AM05 predicts that cubic ordered AuIn<sub>1.25</sub>Ga<sub>0.75</sub> (P-43m, No. 215) (remark: doubtful: it includes the strain energy of another functional's geometry) has a ΔH<sub>f</sub> of -0.21 eV/atom.
LAK predicts that pyrite-type NiS2 (Pa-3) has an electronic density of states near the Fermi level (within about 0.4 eV) of 0.770 states/eV per atom.